Formula, Symmetry, System, Theory, Result, expt.
CHfNTi, P4/mmm, -1.6% (100) biaxial strain, DFT (PBE), "density of states within about 0.2 eV of the Fermi level 0.303 states/eV per atom; mean Fermi velocity 6.560 10⁵ m/s; energy relative to the unstrained cell 10.96 meV/atom; mean in-plane stress, positive in tension -9.972 GPa", -
MoS₃SeTa, P3m1, lattice fixed to that of MoReS₃Se, DFT (PBEsol), density of states within about 0.2 eV of the Fermi level 0.404 states/eV per atom, -
Cd₄S₃Se, C2/m, -, PBE+D3, density of states within about 0.2 eV of the Fermi level 0.062 states/eV per atom, -
Sc2Li2Sn, P4/mbm, -, DFT (PBE), density of states within about 0.2 eV of the Fermi level 1.242 states/eV per atom, -
CaCdSb₂Zn, P3m1, +2% (0001) biaxial strain, DFT (PBEsol), "density of states within about 0.2 eV of the Fermi level 0.057 states/eV per atom; energy relative to the unstrained cell 5.407 meV/atom; mean in-plane stress, positive in tension 1.769 GPa", -
B₄CoFe₃, Pm, -1% [001] uniaxial strain, r2SCAN meta-GGA, "density of states within about 0.2 eV of the Fermi level 0.584 states/eV per atom; spin polarisation near the Fermi level -27.58 %; largest spin moment on one atom 2.062 μB; energy relative to the unstrained cell 0.791 meV/atom; uniaxial stress, positive in tension -3.050 GPa", -
SeTaTe₃W, P3m1, -, PBE+D3(BJ), density of states within about 0.2 eV of the Fermi level 0.667 states/eV per atom, -
Sn2PbSi5, Cmm2, -1% biaxial strain in the (001) plane, r2SCAN meta-GGA, "density of states within about 0.2 eV of the Fermi level 0.052 states/eV per atom; energy relative to the unstrained cell 1.893 meV/atom; mean in-plane stress, positive in tension -1.192 GPa", -
InSb₃Te₆, Cm, applied [001]–[010] shear of +3.6%, PBE+D3(BJ), density of states within about 0.2 eV of the Fermi level 0.104 states/eV per atom; energy relative to the unstrained cell 2.610 meV/atom; shear stress 0.746 GPa, -
IrMn₃, P6₃/mmc, -0.75% [11̄00] uniaxial strain, optB88-vdW, density of states within about 0.2 eV of the Fermi level 1.098 states/eV per atom, -
IrPtSi₄Ti₂, Pm, applied [010]–[100] shear of +0.75%, r2SCAN+D3(BJ)-ATM, density of states within about 0.2 eV of the Fermi level 0.404 states/eV per atom, -
LaP₄Ru₄Y, C2/m, -, MS2, density of states within about 0.2 eV of the Fermi level 0.370 states/eV per atom, -
CoFe, P6̄m2, -, WC, density of states within about 0.2 eV of the Fermi level 1.615 states/eV per atom; mean Fermi velocity 2.200 10⁵ m/s; spin polarisation near the Fermi level -51.03 %; largest spin moment on one atom 2.310 μB, "CoFe (Pm-3m): ordered moment = 2.9 μB (for Fe, ordered alloy, neutron diffraction and magnetometer)"
MnSi₂Sr, I4/mmm, at 4 GPa, LAK, density of states within about 0.2 eV of the Fermi level 0.570 states/eV per atom; spin polarisation near the Fermi level -18.36 %; largest spin moment on one atom 2.660 μB, -
TaNbCN, Pm, +2% biaxial strain in the (001) plane, DFT (PBE), density of states within about 0.2 eV of the Fermi level 0.560 states/eV per atom, -
As₂BaCuRu, I4̄m2, "uniaxial [001] strain of +3%, laterally clamped", r2SCAN meta-GGA, "density of states within about 0.2 eV of the Fermi level 0.702 states/eV per atom; energy relative to the unstrained cell 5.457 meV/atom; uniaxial stress, positive in tension 2.599 GPa", -